Calculated properties

When the reaction SiF2* → SiF* + F* on Si-terminated ZrSi2(021) (axes c < a < b) is calculated with harmonic transition-state theory on r2SCAN+rVV10//rev-vdW-DF2 (remark: the same calculation in rev-vdW-DF2 missed its lab check on barriers; the barrier may be too low, as DFT didn't follow the whole path), the log10 k_fwd (s⁻¹) at 200 °C is 4.4, the log10 k_fwd (s⁻¹) at 300 °C is 5.8, the log10 k_fwd (s⁻¹) at 400 °C is 6.8, the log10 of the reverse rate constant in s⁻¹ at 300 °C, per site at unit coverages is 3.8 and the log10 of the reactive sticking probability at 300 °C is 0.0. When the dissociation of adsorbed Al(CH3)2Cl into adsorbed Al(CH3)2 and Cl on Al/Rh-terminated RhAl(110) with 15.8 preadsorbed Al atoms per nm² (in-plane cell area 1.01 nm²) is calculated with RPBE//rev-vdW-DF2 (remark: the surface itself rearranges), the activation energy from the adsorbed reactant is 0.21 eV, the saddle-point energy with respect to the gaseous reactant is -0.27 eV and the ΔETS relative to the clean surface (gas-phase reference for both) is 0.14 eV. When the recoil ejection of Ge from the surface of clean Si0.5Ge0.5(100) p(2x2) slab with tilted dimers (Ge launched straight out along the surface normal, 3×Ge-Ge + 1×Ge-Si bonds, 1.50 Å under the highest atom, A = 1.22 nm², T = 0 K) is calculated with HSE06 on r2SCAN geometries (remark: not checked against measurements), the energy cost of removing a neutral germanium atom with all atomic positions fixed is 6.87 eV. When C on O's site near the interface of amorphous HfO2 on amorphous InGaZn4O7 (0.2 Å into the amorphous HfO2 from interface 1) is calculated with DFT-HSE06 (remark: one site in one model; one charge is only metastable; includes a wider rearrangement of the stack; an unsure charge correction; its depth differs with its charge; this method missed its lab check), the (+6/+5) charge transition level above the VBM of amorphous InGaZn4O7 is 3.13 eV. We ran transition-state theory with Eckart tunneling on PBE0-D3(BJ)//ωB97X-D3(BJ) on the gas-phase reaction BCl2NH2 + NH3 → BCl(NH2)2 + HCl (remark: the same calculation in ωB97M-V missed its lab check on rates) and found that its log10 of the bimolecular rate constant in cm³/(molecule·s) at 100 °C (high-pressure limit) is -17.3, its log10 of the bimolecular rate constant in cm³/(molecule·s) at 200 °C (high-pressure limit) is -16.4, its log10 of the bimolecular rate constant in cm³/(molecule·s) at 300 °C (high-pressure limit) is -15.8 and its log10 of the bimolecular rate constant in cm³/(molecule·s) at 400 °C (high-pressure limit) is -15.4. We ran HISS on an O vacancy near the interface of SiO2 on Si0.75Ge0.25(001) strained to Si (0.9 Å into the Si0.75Ge0.25 from interface 1, total charge 0, reaction: Si-Si + H2O → Si-OH + H-Si) (remark: one path at one site in one model; the bonds that change differ from those named; not checked against measurements) and found that its Ea,rev is 1.63 eV. We ran DFT-r2SCAN on a vacancy of Ti in rutile TiO2 (P42/mnm) (net spin 1 μB at charge -1 and 0 μB at charge -2, in a metastable form at charge -2) (remark: one charge is never the lowest (negative U); depends on the cell's size; such values missed their lab check) and found that its effective phonon energy ħΩ in charge state -1, along the -1/-2 configuration coordinate is 32 meV, its reorganisation energy λ for q = -2, starting at the q = -1 equilibrium geometry is 1.29 eV, its mean number of phonons emitted (Huang–Rhys factor) on relaxing in charge state -2 from the charge -1 geometry is 30 and its effective phonon energy ħΩ in charge state -2, along the -1/-2 configuration coordinate is 38 meV. When a regular O atom (as a self-trapping site) near the interface of amorphous Al2O3 on amorphous InGaZn4O7 (5.6 Å into the amorphous InGaZn4O7 from interface 1, at a site bonded to 1 In + 2 Zn, Fermi level at the VBM of amorphous InGaZn4O7) is calculated with DFT-r2SCAN (remark: one site in one model; not checked against measurements), the energy to form charge state 0 from the neutral as-built site is 0.00 eV. We ran transition-state theory on rev-vdW-DF2//r2SCAN+rVV10 on the reaction Ge-O-H* + ZnEt2 → Ge-O-ZnEt* + C2H6 (next cycle's ligand exchange; following O-H* + GeCl4 → O-GeCl3* + HCl and then O-GeCl3* + H2O → O-GeCl2(OH)* + HCl and then O-GeCl2(OH)* + H2O → O-GeCl(OH)2* + HCl and then O-GeCl(OH)2* + H2O → O-Ge(OH)3* + HCl; the grafted Ge is bonded to one O of the surface) on α-cristobalite SiO2(101) with a single-silanol density of 4.9 nm⁻² (in-plane supercell area of 1.63 nm²) (remark: r2SCAN+rVV10 missed its lab check on barriers) and found that its log_10 r for barrier crossing from the gas phase (r in s⁻¹ per unoccupied site, p = 1 Torr, T = 100 °C) is -2.1, its log_10 r for barrier crossing from the gas phase (r in s⁻¹ per unoccupied site, p = 1 Torr, T = 200 °C) is -1.6, its log_10 r for barrier crossing from the gas phase (r in s⁻¹ per unoccupied site, p = 1 Torr, T = 300 °C) is -1.2, its log_10 r for barrier crossing from the gas phase (r in s⁻¹ per unoccupied site, p = 1 Torr, T = 400 °C) is -0.9, its log10 of the rate constant (s⁻¹) for reaction from the adsorbed state at 100 °C is 2.4 and its log10 of the rate constant (s⁻¹) for reaction from the adsorbed state at 200 °C is 4.5. We ran HSE06 on r2SCAN geometries on an O atom (bonded to 2 In and 1 Zn; 3.98 Å from the defect) at interstitial H (charge -1; as H on metal; nearest metals In at 1.9 Å, In at 2.0 Å, In at 2.9 Å, Zn at 3.1 Å and Zn at 3.4 Å) in amorphous oxide of In and Zn in the atomic ratio 5:1 (remark: such values missed their lab check; a learned potential made the glass; usually not the lowest form at this charge) and found that its ¹⁷O quadrupole coupling C_Q (eQV_zz/h) is 2.97 MHz. When a surface Co atom (bonded to 9 Co, and to O of the adsorbate; 0.3 Å above the adsorbate-free surface's top heavy atom) beside intact adsorbed N2O on bare Co(0001) (coverage 1.19 per nm²) is calculated with RPBE ΔSCF on r2SCAN+rVV10 geometries (remark: its calibration, in a metal, may not carry over; at best metastable, as a reacted form is lower; about the mean of a spin-split line), the BE(Co 2p3/2) relative to the Fermi edge with single-line experimental calibration is 778.23 eV. When monoclinic (P21/c) HfO2 with Sr on 3.12% of the cation sites, compensating vacancies on 1.56% of the O sites and uncompensated vacancies on 1.56% of the O sites (stress-free, one quasi-random Hf31SrO62 cell) is calculated with DFT (LDA) (remark: not checked against measurements), the orientationally averaged static dielectric constant, clamped cell is 17.7, the mean electronic dielectric constant is 5.17, the lowest principal static κ at fixed strain is 14.4, the intermediate principal clamped static permittivity ε^S is 18.5 and the largest principal static relative permittivity ε^S is 20.1. When tin on the carbon site (Sn_C) in 3C-silicon carbide (q = +2, S = 2/2, without phonon–carrier scattering, n_def = 1×10²⁰ cm⁻³) is calculated with r2SCAN + T-matrix and Boltzmann transport (remark: this method missed its lab check on dopants that give free carriers; the defect's scattering is probably a little low; leaves out scattering by the defect's spin or reorientation; rough, as its electronic state depends on the k-points), the mean defect scattering rate of 2 THz phonons is 3.0 ns⁻¹, the mean defect scattering rate of 3 THz phonons is 240 ns⁻¹, the mean defect scattering rate of 4 THz phonons is 330 ns⁻¹, the mean defect scattering rate of 6 THz phonons is 160 ns⁻¹, the mean defect scattering rate of 8 THz phonons is 220 ns⁻¹ and the mean defect scattering rate of 12 THz phonons is 150 ns⁻¹. We ran r2SCAN+rVV10 on the etch step *GaF + *N + HF(g) + H2O(g) → *GaF-F + *N-H + H2O(g), where F is shared with Ga (HF splitting its H-F bond over GaF and N, with H2O as the proton's relay) on GaN(0001) with three F for every four top Ga atoms (initial first coordination shell of one N: four Ga neighbors at 1.95, 1.97, 1.98, 1.99 Å, in-plane cell area 1.05 nm²) (remark: not checked against measurements; a barrierless path may exist; a higher saddle may lie on the way; a lower path may exist; other bonds change too; the barrier may be largely the molecule's release from another site; the polar slab has an unscreened field; the saddle covers only a later part of the step) and found that its reaction barrier with respect to the adsorbed reactant is 2.37 eV and its transition-state energy vs. reactants at infinite separation is -0.98 eV. We ran LC-ωPBE-D3(BJ)/SMD//B3LYP-D4 on the aqueous cleavage of the Si-Ge bond of Si(GeH3)(OH)2-GeH3 (a cluster model of SiGe) by HF (1 further explicit water, etchant at 1 mol/L, associative path) (remark: this method missed its lab check) and found that its relative Gibbs energy of the pre-reactive complex (25 °C, separated reactants as zero) is 23.2 kJ/mol, its Gibbs free energy of the first transition state (Si-F bond formation and 2 H transfers) relative to the separated reactants at 25 °C is 84.4 kJ/mol, its ΔG(INT) vs. separated reactants (adduct, 25 °C) is 58.8 kJ/mol, its G(TS2) − G(separated reactants) for Si–Ge bond breaking with H transfer at 25 °C is 93.8 kJ/mol and its Gibbs free energy of the product complex relative to the separated reactants at 25 °C is -94.0 kJ/mol. We ran optB88-vdW//rev-vdW-DF2 on AlH2I* → AlHI* + H* on η2-CuAl(001) (Al/Cu-terminated, axis convention b < c < a) (remark: the same calculation in rev-vdW-DF2 missed its lab check; a lower path, on which other bonds change too, may exist; the barrier may be too low, as DFT didn't follow the whole path) and found that its activation energy from the adsorbed reactant is 0.83 eV and its saddle-point energy with respect to the gaseous reactant is -1.41 eV. When a single Bi atom adsorbed at an A-type, square-microfaceted step of Re(0001) is calculated with RPBE (remark: the same calculation in r2SCAN+rVV10 missed its lab check on metal adatoms), the adsorption energy of the adatom attached to the step from the lower terrace, free-atom reference (negative = bound) is -4.217 eV. When NbN (Fm-3m) (under a constant hydrostatic pressure of 4 GPa) is calculated with DFT-PBEsol (remark: in r2SCAN the structure is unstable, or nearly so, even before it's strained), the unit-cell parameter a is 4.363 Å. Experimentally, NbN (δ, NaCl type, Fm-3m) at ambient pressure has a = 4.388 Å (N-deficient, NbN0.88-NbN0.98). We ran rev-vdW-DF2 on SiH2Cl on Ru/Si-terminated RuSi(110) (CsCl type) with 14.4 Si/nm² precoverage (in-plane cell area 0.97 nm²) (remark: the surface itself rearranges) and found that its minimum Si(ads)-Si(surf) bond distance is 2.35 Å, its length of the Si–H bond in the adsorbed state is 1.50 Å and its length of the Si–Cl bond in the adsorbed state is 2.10 Å. We ran RPBE on r2SCAN geometries on vacancy-assisted iridium migration in Pd2Si (palladium silicide) (P-62m) (Pd sublattice, paired with V_Pd, rich limits at the elemental references or the onset of spontaneous vacancy formation, other compounds not considered) (remark: the same calculation in r2SCAN missed its lab check; diffusion in real samples may be far faster) and found that its activation energy of diffusion with equilibrium vacancies, Pd-rich is 2.67 eV and its activation energy of diffusion with equilibrium vacancies, Si-rich is 1.68 eV. We ran B2GP-PLYP-D3(BJ)//ωB97X-D3(BJ) on the gas-phase dissociative electron attachment e⁻ + CoCp(PMe3) → Co(PMe3)⁻ (as loosely held pieces) + Cp (remark: not checked against measurements) and found that its thermochemical reaction threshold ΔE(0 K) is 4.01 eV. When the reactant complex of the gas-phase protolysis WOF4 + (CH3)3CNH2 → WO((CH3)3CNH)F3 + HF (singlet) is calculated with ωB97X-D3(BJ), the H-F internuclear distance for the bond formed in going from reactants to products is 2.57 Å and the Mayer bond order of the H–F bond formed in the reaction is 0.00. When an ordered monolayer of the phosphonic acid C2H7O3P (R-PO(OH)2 → RPO3H* + ½ H2, R = ethyl) on adsorbate-free Ni(111) surface is calculated with r2SCAN+rVV10 on rev-vdW-DF2 geometries (remark: this kind of calculation missed its lab check), the most stable coverage by energy per molecule (among 3.21, 3.85 and 4.81) is 4.81 molecules/nm². When an O atom (bonded to 3 Ga; 3.21 Å from the defect) at interstitial H (charge -1; as a hydroxyl; nearest metals Ga at 2.3 Å, Ga at 2.5 Å, Ga at 2.7 Å, Ga at 2.8 Å and Ga at 3.0 Å) in amorphous Ga2O3 is calculated with HSE06 on r2SCAN geometries (remark: such values missed their lab check; a learned potential made the glass; metals trap two of the electrons; includes a lasting rearrangement of the glass), the ¹⁷O quadrupole coupling C_Q (eQV_zz/h) is 3.85 MHz. When the reaction HCO* → CH* + O* on Al/Co-terminated CoAl(110) precovered with 3.3 Al(CH3) per nm² (0.91 nm² cell) is calculated with RPBE//rev-vdW-DF2 (remark: the program warned about an electronic state), the activation energy from the adsorbed reactant is 0.45 eV, the reverse activation barrier from the separately adsorbed products is 1.27 eV and the ΔETS relative to the clean surface (gas-phase reference for both) is -0.05 eV. We ran RPBE on rescaled r2SCAN geometries on an isolated 2.32 nm thick (0001) slab of Ti (titanium) (P6_3/mmc) (10-monolayer film, J ∥ [1-100], 300 K) (remark: not checked against measurements; functionals differ widely on its moments) and found that its width-normalized ballistic conductance is 18.1 G₀/nm, its Sharvin conductance per unit area is 0.598 ×10¹⁵ S/m², its ballistic conductance per unit area relative to bulk is 0.994, its conductivity ratio σ/σ_bulk assuming equal, constant relaxation times is 0.847 and its majority-spin fraction of the ballistic conductance is 51 %. When hydrolysis of the Ge–Si bond in the SiGe cluster model GeH2(SiH3)-SiH3 by H2O in aqueous solution (direct pathway with no adduct intermediate, in pure water, 6 extra water molecules treated explicitly) is calculated with LC-ωPBE-D3(BJ)/SMD//B3LYP-D4 (remark: this method missed its lab check; rough, as its top isn't a saddle; ωB97M-V's barriers for Ge and SiGe are far above those from measured etch rates), the overall free-energy barrier ΔG‡ (25 °C, largest climb from the reactants or any earlier minimum) is 199.1 kJ/mol and the common logarithm of the transition-state theory (TST) rate per bond per second in pure water at 25 °C is -22.1. We ran optB88-vdW//rev-vdW-DF2 on Si3H8(ads) on NiSi2(111) (Si-term., 7.8 CO/nm² preadsorbed) (in-plane cell area 1.15 nm²) (remark: the same calculation in rev-vdW-DF2 missed its lab check on clean surfaces; the surface itself rearranges; the layer rearranges into a lower form than its reference; an adsorbed state may be short-lived; the layer has a lower arrangement that the search missed; the layer is metastable) and found that its adsorption energy ΔE_ads (exothermic negative) is -0.77 eV and its change in adsorption energy relative to the clean surface (positive = weaker binding) is -0.13 eV. We ran RPBE//r2SCAN+rVV10 on the reaction Br(g) → Br(surface) on Br adsorbed on clean Ru(10-10), coverage 17.4 nm⁻² (surface area of 0.92 nm² per cell) (remark: r2SCAN+rVV10 missed its lab check; a lower structure may exist; a rebuilt layer, which a real surface needn't reach; its electronic state is in doubt; r2SCAN+rVV10's magnetism here may be an artefact) and found that its mean energy of reaction for building up this coverage from zero is -1.80 eV. We ran LAK on r2SCAN geometries on an O atom (bonded to 2 Ga and 2 Zn; 2.94 Å from the defect) at an O vacancy holding one H (charge +1; as H on metal; the missing O was bonded to 1 Ga and 2 Zn; nearest metals Zn at 1.7 Å, Zn at 2.0 Å, Ga at 2.9 Å, Ga at 3.0 Å and Ga at 3.4 Å) in amorphous oxide of Ga and Zn in the atomic ratio 1:1 (remark: such values missed their lab check; a learned potential made the glass) and found that its ¹⁷O quadrupole coupling C_Q (eQV_zz/h) is 3.15 MHz. When Rh_3 on hydroxylated m-HfO2(-111) (2.3 terminal and 2.3 bridging OH groups per nm²) (most stable structure located, not reacted with the substrate) is calculated with DFT-PBEsol (remark: the same calculation in r2SCAN+rVV10 missed its lab check; may include a change of the surface itself; rests on an intact structure that is metastable against reacting with the surface), the energy gain per atom on clustering of isolated adatoms (positive if clustering is favourable) is 0.34 eV and the detachment energy of one atom to an isolated adatom is 0.51 eV. When Mo((CH3)3CN)2Cl2* -> Mo((CH3)3CN)Cl2* + (CH3)3CN* on Mo(110) with 11.4×10¹⁴ H cm⁻² preadsorbed (in-plane cell area 1.75 nm²) is calculated with r2SCAN+rVV10//rev-vdW-DF2 (remark: the same calculation in rev-vdW-DF2 missed its lab check on clean surfaces' barriers), the activation energy from the adsorbed reactant is 0.65 eV, the saddle-point energy with respect to the gaseous reactant is -4.16 eV and the ΔETS relative to the clean surface (gas-phase reference for both) is 1.50 eV.